First-principles data

- NaLiTa2O6 (space group R32), +4.5% uniaxial strain along [1-100], other dimensions held: HSE06@PBE theoretical band-gap energy 4.6 eV